Calculated properties

With r2SCAN+rVV10, we obtain for Hf2PtSSe5 in P3m1 a hole effective mass (harmonic mean over directions) of 0.956 m_0.
With OFR2, we obtain for tetragonal Ga2CS in I-42d an average electron effective mass of 0.35 m_0.
With r²SCAN, we obtain for ZnSnSSe in P2/m a highest Γ-point phonon frequency of the simulation cell of 216.4 cm-1.
With PBEsol, we obtain for tetragonal Sn2SiGeO8 in I-4m2 (remark: without LO-TO splitting) a highest optical phonon frequency at Γ of 946 cm-1.
With HSE06+D3(BJ), we obtain for rhombohedral GeBiTe3 in R-3 a volume per atom of 31 Å³/atom.
With PBEsol+SOC, we obtain for HfNbSi2C4 in P3m1 (-0.75% biaxial strain in the (0001) plane) a theoretical band gap of 0.0 eV.
With AK13, we obtain for monoclinic Al2YScN4 in P2/m a theoretical min. direct gap of 1.391 eV.
Calculations on PtInSi in F-43m with PBEsol yield an elastic modulus C44 of 14.21 GPa, a direction-averaged Drude plasma frequency of 6.693 eV, a directionally averaged resistivity–mean free path product of 11.24 10⁻¹⁶ Ω m², a Poisson's ratio (Hill) of 0.434, a polycrystalline P-wave velocity of 3.927 km s⁻¹ and a transverse sound velocity v_t of the polycrystalline aggregate of 1.337 km s⁻¹.
With HSE06, we obtain for cubic In2NiPd in Fm-3m a volume per atom of 16 Å³/atom.
With CAM-B3LYP, we obtain for rhombohedral Zn4HgSSe4 in R3m (-1% biaxial strain in the (10-10) plane) a theoretical band gap of 3.7 eV.
Calculations on triclinic K2SeSO8 in P1 with HSE06 (remark: doubtful: it relaxed to a cell whose proportions differ from the given one's by over 8%) yield a theoretical band gap of 6.0 eV.
Calculations on cubic MoV in Pm-3m with r²SCAN yield a density of states within about 0.2 eV of the Fermi energy of 0.678 states/eV per atom, a mean Fermi velocity ⟨v_F⟩ of 6.678 10⁵ m/s, a direction-averaged Drude plasma frequency of 7.894 eV and a directionally averaged resistivity–mean free path product of 6.176 10⁻¹⁶ Ω m².
Calculations on tetragonal PbZrO4 in I4_1md with MS1 yield a volume per atom of 14 Å³/atom.
With SevenNet-l3i5 (machine-learned potential), we obtain for trigonal Bi2TiZr3P2 in P3m1 a softest optical mode frequency at q = 0 (negative if unstable) of 56.00 cm-1.
With HSE06, we obtain for rhombohedral Cd4MgS2Se3 in R3m a softest optical mode frequency at q = 0 (negative if unstable) of 26.75 cm-1.
Calculations on zircon-type VYO4 with WC (remark: doubtful: it includes the strain energy of another functional's geometry) yield a ΔE_f of -3.1 eV per atom.